DFT results

amorphous indium gallium zinc oxide with an atomic ratio of In:Ga:Zn = 4:1:1, Zn atom (neighbours O at 1.92, 1.93, 1.97 and 2.13 Å; nearest metal Zn at 3.09 Å; 2.26 Å from the defect) at interstitial H (charge 0; as H on metal; nearest metals Zn at 1.8 Å, Zn at 2.3 Å, Zn at 2.3 Å, Ga at 2.3 Å and Ga at 2.5 Å) by LAK on r2SCAN geometries (remark: a learned potential made the glass; the structure isn't a minimum in HSE06; this form is never the stable one in HSE06) => s-orbital spin population in the atom's PAW sphere -0.003 electrons, p component of the local spin magnetization in the PAW sphere -0.004 electrons, local d spin magnetization in the PAW sphere 0.005 electrons
BeTe (F-43m, no. 216), shifted (110) antiphase boundary, laterally displaced from the ideal structure by LDA on r2SCAN geometries (remark: not checked against measurements) => fault energy per unit area 608 mJ/m²
HfO2 (Pca21), Al on Hf's site next to N on O's site, in its lowest form at each charge by r2SCAN (remark: the supercell may bias an open shell's anisotropy; not checked against measurements) => lowest of the three principal elastic dipole components, charge +3, Fermi level pinned to the VBM (positive = lattice dilation) -0.7 eV, middle of the three eigenvalues of the elastic dipole P, charge state q = +3, Fermi level pinned at the VBM, P > 0 for expansion 2.6 eV, P_max(q = +3, E_F = E_VBM), largest eigenvalue of the elastic dipole tensor (positive = expansion) 7.6 eV
thermal ALD of CuAl2 on Al-terminated θ-CuAl2(001) from Cu(hfac)2, then AlH3(N(CH3)3), doses: 10 Pa for 2 s then 100 Pa for 10 s, with 5 s purges, hfac: hexafluoroacetylacetonate by a mean-field microkinetic model on rev-vdW-DF2 (worse than guessing on published processes) (remark: this model missed its lab check; the precursor already loosens a ligand as it lands; the model has no sink for the precursor's carbon, so any that stays limits growth; saturation is unsure, as dense layers rebuild the surface; by-products leave only because the model's crowding weakens their binding; the cycles deposit an excess of the co-reactant's metal, off the film's composition, with solid C favoured; the co-reactant alone keeps depositing its own metal) => net Al GPC at 200 °C 1.1e+06 atoms/nm², net Cu GPC at 200 °C 0.93 atoms/nm²
wurtzite ZnO with uncompensated vacancies on 4.17% of the O sites, stress-free, Zn48O46 cell by r2SCAN+rVV10 => Q_Bader(Zn), mean 1.23 e, Q_Bader(O), mean -1.29 e
gas-phase reaction Al(C2H5)2(CH3O) → AlH(C2H5)2 + HCHO by transition-state theory on CCSD(T)//PBE0-D3(BJ) with Lindemann falloff (remark: the same calculation in ωB97M-V missed its lab check on main-group rates; the saddle lies below the separated products) => log10 of the rate constant in s⁻¹ at 300 °C in 100 Pa of N2 -4.5
mixed NH2- and H-terminated Si(100)-(2×1), one of each on every dimer, NH2 all on one side of the dimer row, reaction N-H* + SiH2Cl2 → N-SiH2Cl* + HCl (first ligand exchange), 1.18 nm² slab cell by HSE06-D3(BJ)//r2SCAN+rVV10 (remark: r2SCAN+rVV10 missed its lab check on barriers; a barrierless path may exist; a lower path may exist; the saddle covers only part of the step) => activation energy from an intermediate 0.24 eV, transition state energy with respect to the isolated reactants -0.30 eV, energetic span of the reaction path, desorption included (largest rise from any state to a later one) 0.55 eV
*CH3NCH → *CH3NC + *H over Mo(111) by RPBE//rev-vdW-DF2 (remark: not checked against measurements) => energy of reaction with all species adsorbed separately -0.42 eV
I + Lu system (two neutral atoms in free space), lowest-energy electronic solution found, interaction potential in units of the bare nucleus–nucleus Coulomb energy by scalar-relativistic r2SCAN (remark: not checked against measurements) => screening function at an interatomic distance of 1.5 Å 0.00111, screening function at an interatomic distance of 1.6 Å 0.000799, screening function at an interatomic distance of 1.8 Å 0.000358, screening function at an interatomic distance of 2 Å 9.52e-05, screening function at an interatomic distance of 2.2 Å -5.98e-05, screening function at an interatomic distance of 2.4 Å -0.000148
amorphous indium gallium zinc oxide with an atomic ratio of In:Ga:Zn = 3:1:1, In atom (bonded to 5 O at 2.05 to 2.27 Å), sample 1, generated by quenching, no defect introduced by LAK on r2SCAN geometries (remark: such values missed their lab check, which had only other elements; a learned potential made the glass) => ¹¹⁵In nuclear quadrupole coupling constant (C_Q) 325 MHz
short-circuited metal-ferroelectric-metal capacitor of P4mm BaTiO3(001) with SrO-terminated SrRuO3(001) as the metal, 17 cation planes thick, ending in TiO2, cubic perovskite SrRuO3 strained to fit the film, abrupt single-domain model, planes counted from the interface that the polarization points away from by r2SCAN+rVV10 (remark: not checked against measurements) => out-of-plane polar offset Δz(cation–anion) at cation plane 13 0.09 angstrom, out-of-plane polar offset Δz(cation–anion) at cation plane 14 0.07 angstrom, out-of-plane polar offset Δz(cation–anion) at cation plane 15 0.08 angstrom, out-of-plane polar offset Δz(cation–anion) at cation plane 16 0.07 angstrom, out-of-plane polar offset Δz(cation–anion) at cation plane 17 0.05 angstrom
surface-hydroxylated bixbyite-structured In2O3(111) bearing 3.4 bridge-bonded OH per nm², C atom (in C6H6N; bonded to H and 2 C; one of 5 alike) of the adsorbed product of the step OH* + aniline → NHPh* + H2O, coverage = 0.56/nm2 by PBEsol ΔSCF on r2SCAN+rVV10 geometries (remark: not checked against measurements; the product may have lower forms) => core-level C 1s binding-energy shift (relative to C bonded to H and 2 C in gaseous aniline, 1.39 and 1.40 Å from its heavy neighbours) -1.37 eV
Pca2₁ ZrO2 with 9.38% Pb on cation sites, compensated by vacancies on 4.69% of O sites, stress-free, one Zr29Pb3O61 SQS, monodomain, 1 = long axis, 3 = polarization direction with fluorite as the nonpolar reference by HSE06 (remark: not checked against measurements) => stiffness matrix element C11 265 GPa, stiffness matrix element C22 288 GPa, stiffness matrix element C33 307 GPa, stiffness matrix element C23 88 GPa, stiffness matrix element C13 76 GPa, stiffness matrix element C12 98 GPa
amorphous InGaZnO4, Zn atom (bonded to 4 O; to 5 O without the defect; 2.39 Å from the defect) at an O vacancy (charge +2; the missing O was bonded to 1 In and 3 Zn; nearest metals Zn at 2.2 Å, In at 2.2 Å, Zn at 2.4 Å, Zn at 2.5 Å and Zn at 3.3 Å) by r2SCAN (remark: not checked against measurements; a learned potential made the glass; without the cell's charged background, about 0.2 eV higher per unit of positive charge; with the core hole its sign may differ) => Zn 1s binding energy shift without final-state effects, relative to the Zn average in the defect-free film -0.12 eV, initial-state contribution to the Zn 1s binding energy shift, referenced to the same atom with no defect present 0.42 eV
reaction TiCp(NH)* + H* → Ti(NH)* + CpH* on N/Ti-terminated TiN(100) by r2SCAN+rVV10//rev-vdW-DF2 (remark: this method puts whole depositions too far uphill) => energy of reaction with all species adsorbed separately 2.66 eV
Ta4N3 (I4/mmm, no. 139), Ni at an interstitial site (Ni_i), atomically ordered alloy by r2SCAN (remark: not checked against measurements) => impurity formation energy of Ni with μ_Ni = E_bulk(Ni) 2.43 eV
Ta (Im-3m), B migration by the interstitial mechanism, path: the lowest for long-range travel by PBEsol (remark: this method missed its lab check) => E_m(ΔV/V_0 = -1.5%, hydrostatic strain) 1.046 eV, E_m(ΔV/V_0 = +1.5%, hydrostatic strain) 1.042 eV, lowest migration barrier over all orientations under -2% biaxial strain in the (110) plane 0.938 eV, lowest migration barrier over all orientations under +2% biaxial strain in the (110) plane 1.073 eV, minimum hopping barrier among orientations at ε = -1% under uniaxial stress σ ∥ [100] 0.976 eV, minimum hopping barrier among orientations at ε = +1% under uniaxial stress σ ∥ [100] 1.080 eV
V_O defect in the interface region of a-SiO2 on a-InGaZnO4, interface model 2, 6.4 Å from interface 2 in a-InGaZnO4, coordinated by 2 Ga, 1 In and 1 Zn, E_F at the a-InGaZnO4 VBM, chemical potential referenced to O2 molecules by HSE06 (remark: one site in one model; includes a wider rearrangement of the stack; not converged with the cell's size; a lower structure may be missing; not checked against measurements) => ΔE_f, charge state +2 -2.30 eV
amorphous Al2O3 with 7.2 OH per 100 Å² of surface, reaction C6H6O3P* + H* → C6H6 + HO3P* at a full inhibitor layer of phenylphosphonic acid (bound by PhPO3H2 + OH* → PC6H6O3* + H2O; 3.6 per nm²), lateral cell area: 1.11 nm² by optB88-vdW//r2SCAN+rVV10 (remark: r2SCAN+rVV10 missed its lab check on layers' densities and losses; one patch of a glass that a learned potential made; the slab has a lower form) => energy change of reaction, with the products still adsorbed -0.23 eV, ΔE_rxn to the separated products 0.44 eV, ΔE_des (gaseous product) 0.67 eV
gas-phase dissociation Fe(C4H6)(CO)2⁺ → Fe(CO)2⁺ + 1,3-C4H6, ligand: butadiene by ωB97M-V//ωB97X-D3(BJ) (remark: not checked against measurements; a ground state's spin is unsure) => dissociation energy at 0 K 1.52 eV
reaction Ru(PhEt)(chd)* → Ru(PhEt)* + chd* on Ru(0001) precovered with 7.5 NH per nm², 1.59 nm² cell, PhEt: ethylbenzene, chd: 1,3-cyclohexadiene by RPBE//rev-vdW-DF2 (remark: DFT didn't follow the whole path) => transition-state energy relative to the gas-phase reactant 3.54 eV
Ca-Si co-doped wurtzite GaN with 12.5% Ca and 12.5% Si on the cation sites, zero pressure, one Ga36Ca6Si6N48 SQS by r2SCAN+rVV10 (remark: not checked against measurements) => static dielectric constant in the c-plane, strain-clamped 10.45, ε_∥(0) for E ∥ c at fixed strain 11.09
the reaction Al(N(CH3)2)(MeCp)* → Al(N(CH3)2)* + (MeCp)* on Al/Sc-terminated Al3Sc(111) by harmonic transition-state theory on r2SCAN+rVV10//rev-vdW-DF2 (remark: the same calculation in rev-vdW-DF2 missed its lab check on barriers; the surface itself rearranges) => log10 k_fwd (s⁻¹) at 200 °C 8.7, log10 k_fwd (s⁻¹) at 300 °C 9.4, log10 k_fwd (s⁻¹) at 400 °C 9.8, log10 of the reverse rate constant in s⁻¹ at 300 °C, per site at unit coverages 6.1
amorphous Si3N4 with 4.3×10¹⁴ cm⁻² NH2 and 4.3×10¹⁴ cm⁻² NH, reaction N-H* + SiH(NMe2)3 → N-SiH(NMe2)2* + HNMe2 (SiH(NMe2)3 = tris(dimethylamino)silane), 1.16 nm² periodic slab, gas held at 10 Pa by transition-state theory on r2SCAN+rVV10 (remark: this method missed its lab check on sticking probabilities; its edge-sharing tetrahedra may be unusually reactive; one patch of a glass that a learned potential made; the adsorbed and transition states count from slightly different forms of the surface; the slab has a lower form) => Arrhenius activation energy of the reaction from the adsorbed state at 250 °C 1.19 eV, lg(A/s⁻¹) for the forward reaction of the adsorbed reactant, T = 250 °C 11.5, log10[k(250 °C)/s⁻¹] for the adsorbed precursor state reacting 0.1